* WNiP (P-62m, hexagonal): PBEsol ΔE_f -0.46 eV per atom
* In5Sn3 (P4/mmm): MS1 (remark: doubtful: it includes the strain energy of another functional's geometry) ΔE_f 0.02 eV per atom
* Ba₃MgGe₂ (Ibam, orthorhombic): PBEsol ΔE_f -0.49 eV per atom
* SrY₄Pt₄ (C2/m, monoclinic): r2SCAN ΔE_f -1.15 eV per atom
* Ga₂BP₃ (Cm, monoclinic): PET-OMat-S (machine-learned potential) ΔE_f -0.25 eV per atom
* Ba₃SrCu₂O₆ (C2, monoclinic): PBEsol (remark: doubtful: it relaxed to a cell whose proportions differ from the given one's by over 8%) ΔE_f -2.10 eV per atom
* Al₇P₃As₄ (Cm, monoclinic): r2SCAN ΔE_f -0.68 eV per atom
* gamma-tungstia: LDA (remark: doubtful: it includes the strain energy of another functional's geometry) ΔE_f -2.48 eV per atom [experiment: formation enthalpy = -840 kJ/mol (yellow, 298 K)]
* HgTeSe₂ (C2/m, monoclinic): LDA (remark: doubtful: it includes the strain energy of another functional's geometry) ΔE_f -0.07 eV per atom
* TiGeTe₄ (Cmc2₁, orthorhombic), freestanding sheet, 1 layer thick: HSE06+D3(BJ) (remark: doubtful: it includes the strain energy of another functional's geometry) ΔE_f -0.28 eV per atom
* Nb₂ZnAl₃ (P6₃/mmc, hexagonal): PET-MAD-S 1.6 (machine-learned potential) ΔE_f -0.39 eV per atom
* CaAu₂GaGe (P4/nmm, tetragonal): HSE06 (remark: doubtful: it includes the strain energy of another functional's geometry) ΔE_f -0.50 eV per atom